Ba2 Pd1 Sr1 (space group Immm), (001)-oriented surface by RPA, on RPBE's structures → OH adsorption energy E_ads calculated within the random-phase approximation (RPA) -1.94 eV, ΔE_O* (RPA) -2.57 eV, RPA adsorption energy of O relative to that of OH -0.63 eV
Al3 C1 Ta5 (space group P6_3/mcm), (10-10)-oriented surface, sites: 1 by RPA, on RPBE's structures → OH adsorption energy E_ads calculated within the random-phase approximation (RPA) -1.48 eV
rock-salt ScSb (space group Fm-3m), (100) surface by RPA, on RPBE's structures → OH adsorption energy E_ads calculated within the random-phase approximation (RPA) -0.40 eV